Calculated properties

Within B3LYP-D4/C-PCM with no outer waters, the aqueous [Sn(C3H2O4)(OH)4]²⁻ ion (octahedral, singlet, ligand bound by 2 carboxyl O; ligand, in any protonation state: malonate) is found to have a Sn–O(carboxy) bond length, shortest of 2.155 angstrom, a max r(Sn–O) for bound carboxyl O of 2.167 angstrom and a bond length R(Sn–OH) of 2.059 angstrom.

the water-solvated [Sn(C3H2O4)(OH)2(H2O)2] complex (octahedral, singlet, ligand bound by 2 carboxyl O; ligand, in any protonation state: malonate) was studied in B3LYP-D4/C-PCM with no outer waters, where its Sn–O(carboxy) bond length, shortest equals 2.075 angstrom, its max r(Sn–O) for bound carboxyl O equals 2.081 angstrom, its shortest Sn–OH bond length equals 1.996 angstrom, its largest Sn–O(hydroxido) bond distance equals 2.005 angstrom, its length of the shortest Sn–OH₂ bond equals 2.221 angstrom and its greatest tin–oxygen bond length to an aqua ligand equals 2.234 angstrom.